Task: estimate the HSE result for ordered Ba0.25Sr0.75S in P6_3/mmc, no. 194.
Answer: energy relative to the composition-weighted average of BaS and SrS in their P63/mmc forms 21.21 meV per atom